Calculations on the reaction O-[C5H13O2Si]* + MoCl5 → O-MoCl4* + [C5H13O2Si]Cl at a full inhibitor layer of trimethoxy(propyl)silane (bound by Si(nPr)(OMe)3 + H* → SiC5H13O2* + CH4O; 2.8 per nm²), less one molecule per cell, on amorphous SiO₂ with 4.1×10¹⁴ OH/cm² (1.45 nm² slab cell, gas phase at 10 Pa) with transition-state theory on r2SCAN+rVV10 (remark: not checked against measurements; one patch of a glass that a learned potential made; the slab has a lower form; with estimated vibrations) yield a log10 of the frequency factor for reaction of the adsorbed molecule in s⁻¹ at 400 °C of 13.2 and a log10(k/s⁻¹) from the adsorbed state at 400 °C of -5.6.